Simulation summary

[r2SCAN+rVV10] MnSbSe4 (#12): exfoliation energy = 20.0 meV/Å², exfoliation energy = 80 meV/atom, layer states at Fermi level = 0.44 per eV per atom, layer work function = 5.31 eV, layer net moment = 2.72 μB per formula unit